Simulation summary

CaAu2In2, film with its surfaces parallel to the (100) planes, about 9 Å thick (on the ordered crystal's own axes)
functional: HSE12
work function: 3.90 eV